Calculated properties

formula & case & theory & remark & result \\
\hline
pristine β-Ga$_{2}$O$_{3}$(010) & C atom (in C6H16NSi; bonded to H, N and 2 C; C-N 1.52 Å, C-C 1.53 Å) of reacted SiH3(NiPr2) (split into C6H16NSi (on Ga and O) and H (on Ga)), coverage = 0.73/nm2 & r2SCAN ΔSCF on r2SCAN+rVV10 geometries & not checked against measurements; the surface is metastable, as it has a lower form; other products may be lower & core-level C 1s binding-energy shift (relative to C bonded to H, N and 2 C in gaseous SiH3(NiPr2)) 0.36 eV; initial-state part of the C 1s shift (relative to C bonded to H, N and 2 C in gaseous SiH3(NiPr2)) 1.48 eV; final-state (screening) part of the C 1s shift (relative to C bonded to H, N and 2 C in gaseous SiH3(NiPr2)) -1.12 eV \\
pristine Co(0001) & C atom (bonded to H, 2 C and Co; one of 5 alike) of intact adsorbed CoCp(CO)2, coverage = 1.19/nm2 & RPBE ΔSCF on r2SCAN+rVV10 geometries & not checked against measurements & core-level C 1s binding-energy shift (relative to C bonded to H, 2 C and Co in gaseous CoCp(CO)2, after adding the adsorbate-free surface's work function) -1.58 eV \\
clean (111)-oriented Cu$_{2}$O surface & C atom (in C5HF6O2; bonded to H and 2 C) of reacted hexafluoroacetylacetone (enol) (split into C5HF6O2 (on Cu) and H (on O)), coverage = 0.81/nm2 & PBEsol ΔSCF on r2SCAN+rVV10 geometries & not checked against measurements; another termination may be more stable; the surface is metastable, as it has a lower form; includes a rearrangement of the slab; other products may be lower; less sure, as electrons probably drifted into a level that the hole pulls down & C 1s BE shift from C bonded to H and 2 C in Hhfac vapor -2.06 eV \\
clean amorphous Al$_{2}$O$_{3}$ surface & C atom (bonded to 3 H and C) of intact adsorbed EtOH, coverage = 0.90/nm2 & PBEsol ΔSCF on r2SCAN+rVV10 geometries & not checked against measurements; one small patch, and a learned potential made the glass; at best metastable, as a reacted form is lower & C 1s XPS binding-energy shift relative to C bonded to 3 H and C in ethanol vapor 0.39 eV \\
hydroxylated monoclinic HfO2(-111), with 2.3 terminal OH and 2.3 bridging OH per nm² & C atom (bonded to 3 H and C; one of 3 alike) of intact adsorbed (2,4-dimethylpentadienyl)(ethylcyclopentadienyl)ruthenium, coverage 0.76 per nm² & r2SCAN ΔSCF on r2SCAN+rVV10 geometries & not checked against measurements & core-level C 1s binding-energy shift (relative to C bonded to 3 H and C in gaseous Ru(EtCp)(dmpd), C-C 1.50 Å) -0.25 eV; initial-state part of the C 1s shift (relative to C bonded to 3 H and C in gaseous Ru(EtCp)(dmpd), C-C 1.50 Å) 0.70 eV; final-state (screening) part of the C 1s shift (relative to C bonded to 3 H and C in gaseous Ru(EtCp)(dmpd), C-C 1.50 Å) -0.95 eV \\
model of the nitrided SiO$_{2}$–4H-SiC(11-20) interface & C atom (bonded to 4 Si at 1.83 to 1.91 Å; 2.2 Å from the defect's centre; 2.2 Å into the 4H-SiC from the interface) at interstitial H (charge -1; 3.7 Å into the 4H-SiC from the interface) in a stack & PBEsol ΔSCF on HSE06 geometries & atoms' shifts narrowly missed their lab check; one small model of the interface & defect-induced shift in the C 1s binding energy of the same atom -0.62 eV; C 1s initial-state shift referenced to the same atom without the defect -0.60 eV; C 1s ΔBE, final-state part (with defect minus without, same atom) -0.02 eV \\
pristine Ir(111) & C atom (in C2H6Al; bonded to 3 H and Al, and to Ir of the surface) of the adsorbed product of the step AlHMe2 → AlMe2* + H*, coverage = 0.98/nm2 & RPBE ΔSCF on r2SCAN+rVV10 geometries & not checked against measurements; the product may have lower forms & core-level C 1s binding-energy shift (relative to C bonded to 3 H and Al in gaseous AlHMe2, after adding the adsorbate-free surface's work function) -0.62 eV \\
bare β-Si3N4(0001) & C atom (in CH3; bonded to 3 H, and to Si of the surface) of reacted SiMe3(NHSiMe3) (split into C5H16NSi2 (on N and Si) and CH3 (on Si)), coverage 0.67 per nm² & r2SCAN ΔSCF on r2SCAN+rVV10 geometries & not checked against measurements; the surface is metastable, as it has a lower form; other products may be lower & core-level C 1s binding-energy shift (relative to C bonded to 3 H and Si in gaseous SiMe3(NHSiMe3)) -0.57 eV; initial-state part of the C 1s shift (relative to C bonded to 3 H and Si in gaseous SiMe3(NHSiMe3)) 0.71 eV; final-state (screening) part of the C 1s shift (relative to C bonded to 3 H and Si in gaseous SiMe3(NHSiMe3)) -1.28 eV \\
Ru(0001), with a quarter layer of O in hcp hollows (2×2) & C atom (bonded to 2 H and 2 C; one of 2 alike) of intact adsorbed BuNH2, coverage 0.99 per nm² & PBEsol ΔSCF on r2SCAN+rVV10 geometries & not checked against measurements; the hole is probably overscreened in this small cell & core-level C 1s binding-energy shift (relative to C bonded to 2 H and 2 C in gaseous BuNH2, a mean over 2 such atoms, after adding the adsorbate-free surface's work function) -0.43 eV \\
α-cristobalite SiO2(101) with 2.4 OSiMe3 and 2.4 OH per nm² & C atom (in a molecule with no bond to the surface; bonded to H and 2 C; one of 5 alike) of intact adsorbed aniline, coverage 0.61 per nm² & PBEsol ΔSCF on r2SCAN+rVV10 geometries & not checked against measurements; one of several forms of this termination & C 1s BE shift vs. C bound to H and 2 C in aniline vapor, averaged over 5 such atoms -0.84 eV \\
Si$_{0.5}$Ge$_{0.5}$(100)-(2×1):H with one H per dimer atom & C atom (in CH3; bonded to 3 H, and to Si of the surface) of reacted ZnMe2 (split into CH3Zn (on Ge) and CH3 (on Si)), coverage = 0.82/nm2 & HSE06 ΔSCF on r2SCAN+rVV10 geometries & not checked against measurements; one random arrangement of the alloy; other products may be lower & core-level C 1s binding-energy shift (relative to C bonded to 3 H and Zn in gaseous ZnMe2) -0.57 eV \\
pristine Cu(111) & C atom (in C3NiO3; bonded to O and Ni; one of 3 alike) of the adsorbed product of the step Ni(CO)4 → Ni(CO)3* + CO*, coverage = 1.14/nm2 & r2SCAN ΔSCF on r2SCAN+rVV10 geometries & not checked against measurements; the product may have lower forms & C 1s BE shift (adsorbate-free surface WF added, ref. C bound to O and Ni in Ni(CO)$_{4}$ gas) -3.06 eV; initial-state part of the C 1s shift (relative to C bonded to O and Ni in gaseous Ni(CO)4, after adding the adsorbate-free surface's work function) -0.06 eV; final-state (screening) part of the C 1s shift (relative to C bonded to O and Ni in gaseous Ni(CO)4, after adding the adsorbate-free surface's work function) -3.00 eV \\
pristine Rh(111) & C atom (bonded to 3 H and S) of intact adsorbed MeSH, coverage = 1.01/nm2 & r2SCAN ΔSCF on r2SCAN+rVV10 geometries & not checked against measurements; at best metastable, as a reacted form is lower & core-level C 1s binding-energy shift (relative to C bonded to 3 H and S in gaseous MeSH, after adding the adsorbate-free surface's work function) -1.47 eV; initial-state part of the C 1s shift (relative to C bonded to 3 H and S in gaseous MeSH, after adding the adsorbate-free surface's work function) 1.50 eV; final-state (screening) part of the C 1s shift (relative to C bonded to 3 H and S in gaseous MeSH, after adding the adsorbate-free surface's work function) -2.97 eV \\
H-terminated Si(111) (one H per top-layer Si atom) & C atom (in C5H3F6O2; bonded to 3 F and C; one of 2 alike) of reacted hexafluoroacetylacetone (enol) (turned into C5H3F6O2 (with H from the slab, on Si)), coverage = 0.87/nm2 & PBEsol ΔSCF on r2SCAN+rVV10 geometries & not checked against measurements; other products may be lower; less sure, as electrons probably drifted into a level that the hole pulls down & core-level shift of C 1s with respect to the C bonded to 3 F and C in gaseous hexafluoroacetylacetone, averaged over 2 such atoms -1.88 eV \\
clean (110)-oriented RuAl surface & C atom (in C12H13Ru; bonded to H, 2 C and Ru; one of 5 alike) of reacted (benzene)(1,3-cyclohexadiene)ruthenium (split into C12H13Ru (on Al and Ru) and H (on Ru)), coverage = 1.00/nm2 & RPBE ΔSCF on r2SCAN+rVV10 geometries & not checked against measurements; other products may be lower & core-level C 1s binding-energy shift (relative to C bonded to H, 2 C and Ru in gaseous Ru(C6H6)(chd), a weighted mean over 8 such atoms, after adding the adsorbate-free surface's work function) -0.99 eV \\
clean (001)-oriented C54 TiSi$_{2}$ surface & C atom (bonded to 3 H and C; one of 4 alike) of intact adsorbed Hf(NEtMe)4, coverage = 0.64/nm2 & RPBE ΔSCF on r2SCAN+rVV10 geometries & not checked against measurements; the thin slab distorts; the surface is metastable, as it has a lower form; the hole is probably overscreened in this small cell & core-level C 1s binding-energy shift (relative to C bonded to 3 H and C in gaseous Hf(NEtMe)4, after adding the adsorbate-free surface's work function) -0.86 eV \\
hydroxylated monoclinic ZrO$_{2}$ (-111) facet with 4.5 μ-OH groups per nm² & C atom (bonded to 2 H and 2 C) of intact adsorbed EtCOOH, coverage = 0.75/nm2 & r2SCAN ΔSCF on r2SCAN+rVV10 geometries & not checked against measurements; at best metastable, as a reacted form is lower; a bond of the surface opens & core-level C 1s binding-energy shift (relative to C bonded to 2 H and 2 C in gaseous EtCOOH) -1.21 eV; initial-state part of the C 1s shift (relative to C bonded to 2 H and 2 C in gaseous EtCOOH) -0.07 eV; final-state (screening) part of the C 1s shift (relative to C bonded to 2 H and 2 C in gaseous EtCOOH) -1.14 eV \\
pristine Al(111) & C atom (in C2H5; bonded to 2 H and C, and to Al of the surface) of reacted GaEt3 (split into C4H10Ga (on Al) and C2H5 (on Al)), coverage = 0.91/nm2 & PBEsol ΔSCF on r2SCAN+rVV10 geometries & not checked against measurements; other products may be lower & core-level C 1s binding-energy shift (relative to C bonded to 2 H, C and Ga in gaseous GaEt3, after adding the adsorbate-free surface's work function) -2.19 eV \\
fluorinated wurtzite ZnO(10-10) slab, 11.9 F per nm² & C atom (bonded to 3 H and C) of intact adsorbed acetic acid, coverage = 0.75/nm2 & r2SCAN ΔSCF on r2SCAN+rVV10 geometries & not checked against measurements; the surface is metastable, as it has a lower form & C 1s core-level shift with respect to C bound to 3 H and another C in gaseous AcOH -0.08 eV; initial-state C 1s binding energy shift with respect to C bound to 3 H and another C in gaseous AcOH 1.04 eV; C 1s BE shift due to final-state effects (ref. C bound to 3 H and C in AcOH vapour) -1.12 eV \\
clean (10-10)-oriented GaN surface & C atom (in CH3; bonded to 3 H, and to Ga of the surface) of reacted AlMe2(OiPr) (split into C4H10AlO (on Ga and N) and CH3 (on Ga)), coverage = 1.01/nm2 & HSE06 ΔSCF on r2SCAN+rVV10 geometries & not checked against measurements; other products may be lower & C 1s binding energy shift relative to C bonded to 3 H and Al in gas-phase AlMe2(OiPr) -1.39 eV \\
clean Ge(100)-p(2×2) with buckled dimers & C atom (in C2H5; bonded to 3 H and C) of reacted AlEt3 (split into C4H10Al (on Ge) and C2H5 (on Ge)), coverage = 0.78/nm2 & HSE06 ΔSCF on r2SCAN+rVV10 geometries & not checked against measurements; other products may be lower & C 1s CLS (zero at C attached to 3 H and C in gas-phase AlEt3) -1.12 eV \\
clean (100)-oriented TiN surface & C atom (in C6H14N; bonded to H, N and 2 C; one of 2 alike) of the adsorbed product of the step SiH3* → SiH2* + H* (earlier: SiH3(NiPr2) dissociates at its bond to NiPr2), coverage = 0.86/nm2 & RPBE ΔSCF on r2SCAN+rVV10 geometries & not checked against measurements; the product may have lower forms; the hole is probably overscreened in this small cell & core-level C 1s binding-energy shift (relative to C bonded to H, N and 2 C in gaseous SiH3(NiPr2), after adding the adsorbate-free surface's work function) -2.45 eV \\
pristine Mo(110) & C atom (bonded to H and 2 C, and to 2 Mo of the surface; C-C 1.52 Å, C-surface Mo 2.36 to 2.41 Å) of intact adsorbed CoCp2, coverage = 0.89/nm2 & PBEsol ΔSCF on r2SCAN+rVV10 geometries & not checked against measurements; partly dissociated, with a bond stretched by over 18% & XPS chemical shift of C 1s vs. C bonded to 4 H in CH$_{4}$(g) (adsorbate-free surface work function added) -1.51 eV \\
bare cubic TaN(100), distorted & C atom (bonded to 3 H and C; one of 6 alike) of intact adsorbed SiH2(NHtBu)2, coverage 0.65 per nm² & RPBE ΔSCF on r2SCAN+rVV10 geometries & not checked against measurements; the thin slab distorts; the surface is metastable, as it has a lower form; the slab is probably too thin, so it may be 0.4 eV off; the hole is probably overscreened in this small cell & core-level C 1s binding-energy shift (relative to C bonded to 3 H and C in gaseous SiH2(NHtBu)2, after adding the adsorbate-free surface's work function) -0.75 eV \\